Calculations on ordered Cd0.6Zn0.4Se0.6Te0.4 in #8 with vdW-DF-cx yield a reciprocal of the direction-averaged inverse hole effective mass of 0.434 m_e.